Formula	Space group	Case	Method	Remark	Result
rhombohedral Ga2InO6Sc	R3	+2.4% biaxial strain in the (0001) plane	MACE-MPA-0 (machine-learned potential)	-	strain energy per atom 13.79 meV per atom; average in-plane normal stress (+ tensile, − compressive) 8.000 GPa
tetragonal CoIrNiSi6	I4mm	+1.5% biaxial strain in the (001) plane	PET-MAD-S 1.6 (machine-learned potential)	-	strain energy per atom 2.869 meV per atom; average in-plane normal stress (+ tensile, − compressive) 2.246 GPa
triclinic sodium orthostannate (Na4SnO4)	P-1	-1% uniaxial strain along [001]	DFT-PBE	-	strain energy per atom 0.300 meV per atom; longitudinal stress in uniaxial tension (+) or compression (−) -0.527 GPa
tetragonal tantalum phosphide (TaP)	I41md	-0.8% uniaxial strain along [100]	PET-OMAD-S (machine-learned potential)	-	strain energy per atom 0.674 meV per atom; longitudinal stress in uniaxial tension (+) or compression (−) -1.804 GPa
tetragonal CuO4Sn3	P4mm	+1.5% biaxial strain in the (100) plane	rev-vdW-DF2	doubtful	strain energy per atom 0.969 meV per atom
orthorhombic GeO6Si2	C222	-1% uniaxial strain along [100]	DFT-PBEsol	-	strain energy per atom 0.554 meV per atom; longitudinal stress in uniaxial tension (+) or compression (−) -1.174 GPa
monoclinic C3Mo2Nb2Ta2	C2/m	+3% biaxial strain in the (001) plane	MACE-MPA-0 (machine-learned potential)	-	strain energy per atom 31.28 meV per atom; average in-plane normal stress (+ tensile, − compressive) 11.56 GPa
Pt2CuAl	P4/mmm	-1% biaxial strain in the (100) plane	EAM (force field)	-	strain energy per atom 1.734 meV per atom; average in-plane normal stress (+ tensile, − compressive) -2.002 GPa
trigonal N3NbTaV	P3m1	+3% uniaxial strain along [0001], other dimensions held	DFT (LDA)	-	strain energy per atom 22.00 meV per atom; longitudinal stress in uniaxial tension (+) or compression (−) 24.42 GPa
Si2GeSn	P3m1	-2.25% uniaxial strain along [1-100], other dimensions held	GFN1-xTB (tight binding)	-	strain energy per atom 4.736 meV per atom; longitudinal stress in uniaxial tension (+) or compression (−) -2.733 GPa
orthorhombic HfMgO5Ti	Amm2	-1.2% uniaxial strain along [001]	SevenNet-0 (machine-learned potential)	-	strain energy per atom 1.033 meV per atom; longitudinal stress in uniaxial tension (+) or compression (−) -2.177 GPa
PbO	-	sheet, +1.5% biaxial strain in its plane	DFT-PBE	-	strain energy per atom 2.902 meV per atom; average in-plane stress (tensile positive) 0.687 N/m
SnGeTe2	Cm	-1.5% biaxial strain in the (100) plane, other dimensions held	DFT-PBEsol	-	strain energy per atom 5.401 meV per atom; average in-plane normal stress (+ tensile, − compressive) -1.842 GPa
tetragonal Ba2O9SrTi3	P4/mmm	+1% uniaxial strain along [001], other dimensions held	DFT-PBE	-	strain energy per atom 1.123 meV per atom; longitudinal stress in uniaxial tension (+) or compression (−) 2.752 GPa
tetragonal ordered Sn0.25Si0.25Ge0.5	P-4m2	+3.6% uniaxial strain along [001], other dimensions held	WC	-	strain energy per atom 8.701 meV per atom; longitudinal stress in uniaxial tension (+) or compression (−) 3.086 GPa
trigonal ordered Al0.5In0.5GaO3	P-3m1	-0.75% biaxial strain in the (10-10) plane	DFT-PBEsol	doubtful: it includes the strain energy of another functional's geometry	strain energy per atom -0.786 meV per atom